{"formula": "(100) Pd7B4 surface", "sg": "C2/c", "case": "slab: large", "xc": "r2SCAN meta-GGA", "adsorption energy of CO calculated with the r²SCAN functional [eV]": -1.23}
{"formula": "(001) ordered Hf0.5Zr0.5O2 surface", "sg": "P-1", "xc": "r2SCAN meta-GGA", "adsorption energy of CO calculated with the r²SCAN functional [eV]": -0.72, "adsorption energy of H2O calculated with the r²SCAN functional [eV]": -1.81, "r²SCAN relative adsorption energy ΔΔE_ads(CO − H2O) [eV]": 1.09}
{"formula": "(11-20) Chevrel-phase ThMo6S8 surface", "xc": "r2SCAN meta-GGA", "adsorption energy of CO calculated with the r²SCAN functional [eV]": -1.30}
{"formula": "Hf2ZrC2N", "sg": "Immm", "xc": "r2SCAN meta-GGA", "adsorption energy of CO calculated with the r²SCAN functional [eV]": -1.01}
{"formula": "(0001) Ti4Ta2Sn3C4 surface", "sg": "R3m", "xc": "r2SCAN meta-GGA", "adsorption energy of CO calculated with the r²SCAN functional [eV]": -0.24}
{"formula": "LaPdAsO", "sg": "P4/nmm", "case": "(102) surface, slab: large", "xc": "r2SCAN meta-GGA", "adsorption energy of CO calculated with the r²SCAN functional [eV]": -0.56}
{"formula": "(110) TiMoAl6 surface", "sg": "Cmmm", "xc": "r2SCAN meta-GGA", "adsorption energy of CO calculated with the r²SCAN functional [eV]": -2.22}
{"formula": "(0001) Li7Hf14N18 surface", "sg": "P-31m", "xc": "r2SCAN meta-GGA", "adsorption energy of CO calculated with the r²SCAN functional [eV]": -0.43}
{"formula": "NiAg2Sn3", "sg": "P63/mmc", "case": "(10-13) surface, slab: large", "xc": "r2SCAN meta-GGA", "adsorption energy of CO calculated with the r²SCAN functional [eV]": -1.39}
{"formula": "NiIrSi4", "sg": "Aea2", "xc": "r2SCAN meta-GGA", "remark": "−1.33 eV on another face", "adsorption energy of CO calculated with the r²SCAN functional [eV]": -1.04}
{"formula": "(001) trivanadium heptoxide surface", "sg": "C2/m", "case": "slab: large", "xc": "r2SCAN meta-GGA", "adsorption energy of CO calculated with the r²SCAN functional [eV]": -0.12}
{"formula": "Ca3Pd4Sn13", "sg": "Pm-3n", "case": "slab: large", "xc": "r2SCAN meta-GGA", "adsorption energy of CO calculated with the r²SCAN functional [eV]": -0.92}